Calculated properties

compound; case; theory; height of the Mg atom above its initial position at 4.79 fs [Å]; height of the Mg atom above its initial position at 9.8 fs [Å]; height of the Mg atom above its initial position at 14.41 fs [Å]; height of the Mg atom above its initial position at 20.87 fs [Å]; height of the Mg atom above its initial position at 28.7 fs [Å]; height of the Mg atom above its initial position at 36.25 fs [Å]
MgO(100) with 2 F substituted for each O at 2.8 per nm², from the bare surface; recoil ejection of Mg from the surface, outermost surface Mg, 4-fold coordinated to F, one run after a 16.22 eV kick straight out along the normal, lateral cell area 1.41 nm², 0 K; r²SCAN molecular dynamics; 0.54; 1.08; 1.52; 2.05; 2.58; 3.03